Task: estimate the HSE06 hybrid DFT result for O on As's site next to a vacancy of As in zinc-blende GaAs in F-43m (net spin 0 μB at charge +2 and 1 μB at charge +1, in a metastable form at charge +2) (remark: one charge is never the lowest (negative U); such energies were too low in their lab check).
Answer: vertical emission energy for radiative capture of an electron by the defect in charge state +2 0.49 eV and vertical excitation energy from the VBM to the defect level, initial charge state +2 0.86 eV

Q: What does HISS give for the (P(Si)–V(N)) defect complex in beta-Si3N4 in P6_3/m, #176 (on the N site with 3 Si neighbours at a mean 1.74 Å, net spin 1 μB at charge -1 and 0 μB at charge -2) (remark: one charge is never the lowest (negative U); such values missed their lab check)?
A: The vertical emission energy for radiative capture of an electron by the defect in charge state -1 is 0.31 eV, the vertical absorption energy for exciting an electron from the defect at charge -2 to the conduction band is 3.32 eV, the classical (Franck-Condon) emission energy for radiative hole capture at charge -2 is 3.30 eV and the vertical excitation energy from the VBM to the defect level, initial charge state -1 is 6.32 eV.